- Mg2CoCd3 (R-3m): GGA-PBEsol DOS within ~0.4 eV of E_F 0.660 states/eV per atom, electron spin polarization in an energy window around E_F -34.22 %, frequency of the highest optical mode at Γ in the computed cell 264.1 cm^-1, maximum local spin moment 0.864 μB
- Co2Cr2SiGe (No. 187), 1/1 superlattice: PET-OMat-S (machine-learned potential) formation energy per atom -0.22 eV per atom
- GaTa3 (No. 63): r²SCAN D_calc 14.83 g/cm^3, average nearest-neighbor distance 2.767 Å, a 6.205 Å, unit-cell edge length b 9.498 Å, unit cell dimension c 4.654 Å, Ga–neighbour distance averaged over the 12 closest atoms 2.909 Å
- Ga4Se4TeS (No. 25), 2/2 superlattice: SevenNet-0 (machine-learned potential) average volume per atom 29.5 Å3/atom
- VIr3 (Pm-3m): r²SCAN DOS within ~0.4 eV of E_F 0.595 states/eV per atom
- Al2RuCu (No. 123), 4/4 superlattice: PET-OMat-S (machine-learned potential) formation energy per atom -0.44 eV per atom
- Ga2Pu (No. 191): r2SCAN-L DOS within ~0.4 eV of E_F 1.099 states/eV per atom, electron spin polarization in an energy window around E_F 49.67 %, maximum local spin moment 5.288 μB
- HgGeSe (No. 59): r²SCAN (remark: doubtful: it relaxed to a cell whose proportions differ from the given one's by over 8%) conduction-band effective mass 0.27 m₀
- Cu6CrHf (No. 123), 1/1 superlattice: GGA-PBEsol theoretical VBM–CBM gap 0.00 eV
- Co2Ta (No. 227): TM total magnetic moment per atom 0.22 μ_B/atom
- CoFeTa4 (No. 97): EAM (force field) G_Hill 49.62 GPa, E_Hill 134.6 GPa, stiffness matrix element C11 223.5 GPa, stiffness matrix element C12 169.8 GPa, stiffness matrix element C13 114.2 GPa, stiffness matrix element C33 188.8 GPa
- HfTiGe4 (Amm2): r²SCAN average volume per atom 16.9 Å3/atom
- GaInAg2O4 (No. 10), 1/1 superlattice: LDA m_h* (harmonic average over directions) 0.691 m₀
- MoVB3 (No. 12), 2/2 superlattice: MACE-MPA-0 (machine-learned potential) bulk modulus K 340 GPa
- ordered PbSe0.5S0.5 (No. 166), 2/2 superlattice: r²SCAN bulk modulus K 55 GPa
- CdMgC3 (No. 10), 1/1 superlattice: r²SCAN median photon energy of the optical transitions 4.019 eV